compound & system & theory & remark & photon energy at which the O K-edge absorption cross section first reaches 0.25 Mb [eV] & centroid energy of the O K-edge absorption spectrum between 528 and 548 eV [eV] & energy of the absorption maximum in the single-peaked O K-edge spectrum [eV] \\
\hline
amorphous InGaZnO4 of low density (5.53 g/cm³) & O atom (of a hydroxyl; neighbours Ga at 1.88 Å (which has 4 O), Zn at 2.09 Å (4 O), Zn at 2.12 Å (5 O); H at 0.976 Å; 0.98 Å from the defect) at interstitial H (charge +1; as a hydroxyl; nearest metals Ga at 2.3 Å, Zn at 2.6 Å, Zn at 2.7 Å, Ga at 2.9 Å and In at 3.1 Å), 1 eV broadening, energy scale calibrated to ZnO's measured peak & r²SCAN with half a core hole & such values missed their lab check; a learned potential made the glass & 534.97 & 540.21 & 539.5 \\